Computed values

hybrid DFT (HSE06) run on AuUAs₂ [P4/nmm] (remark: doubtful: it includes the strain energy of another functional's geometry) finished: E_f = -0.75 eV per atom
SevenNet-l3i5 (machine-learned potential) run on CrP₂ (chromium diphosphide) [P6̄m2] finished: E_f = -0.36 eV per atom